Computed values

compound  space group  case  method  result
trigonal YOF  -  Be substituting for Y  DD-RSH-CAM  distance from the Be atom to its nearest neighbour, O (charge -1) 1.58 Å; displacement of the Be atom from the lattice site (charge -1) 1.10 Å
α-Ga2O3  R-3c, no. 167  Be substituting for Ga  DD-RSH-CAM  distance from the Be atom to its nearest neighbour, O (charge +3) 1.55 Å; displacement of the Be atom from the lattice site (charge +3) 0.86 Å; distance from the Be atom to its nearest neighbour, O (charge +2) 1.62 Å; displacement of the Be atom from the lattice site (charge +2) 0.57 Å; distance from the Be atom to its nearest neighbour, O (charge +1) 1.63 Å; displacement of the Be atom from the lattice site (charge +1) 0.55 Å